NaCa3N [P63/mmc], pair: Ca Na / PET-MAD scaled to r2SCAN+rVV10, in a cluster expansion on structures that the potential relaxed and DFT didn't / share of antisites at 1000 K by a learned potential's cluster expansion, scaled to DFT 0.5 % / ordering energy by a learned potential's cluster expansion, scaled to DFT 193 meV per atom